Calculated properties

compound; space group; system; functional; result
ZrCuGe; I4/mmm, tetragonal; Si_Ge center, 1 out of 10; HSE06; density of states within about 0.4 eV of the Fermi level 0.248 states/eV per atom
Mo5B2P; Fmmm, orthorhombic; -; LDA; density of states within about 0.4 eV of the Fermi level 0.655 states/eV per atom
Ti4GeN3; P63/mmc, hexagonal; Sn_Ge center, 25% Sn doping; LDA; density of states within about 0.4 eV of the Fermi level 0.466 states/eV per atom
SnPt3S5Te3; P1, triclinic; Se_Te center (site 3 of 3), 1 out of 6; rVV10; density of states within about 0.4 eV of the Fermi level 0.223 states/eV per atom
Co3Cu3Ni2; P2/m; -; HSE06; "density of states within about 0.4 eV of the Fermi level 0.299 states/eV per atom; spin polarisation near the Fermi level -31.75 %; largest spin moment on one atom 1.966 μB"
Zr4FeNi; I422; -; HSE06; density of states within about 0.4 eV of the Fermi level 0.707 states/eV per atom
Au3Ag3Ga; P63/m; Pb substituting for Ga, 1 in 4; HSE06; density of states within about 0.4 eV of the Fermi level 0.243 states/eV per atom
Sr2Au5Al5; Pmmm, orthorhombic; Ag_Au center (next to 6 Al), 1 out of 10; v2-sregTM; density of states within about 0.4 eV of the Fermi level 0.372 states/eV per atom